{"formula": "Ti₉Al₃CN₂", "sg": "P3̄m1, #164", "xc": "r2SCAN meta-GGA", "density of states within about 0.4 eV of the Fermi energy [states/eV per atom]": 0.863, "E_mix (ref. Ti₃AlN and Ti₃AlC, both Pm3̄m) [meV per atom]": -0.106}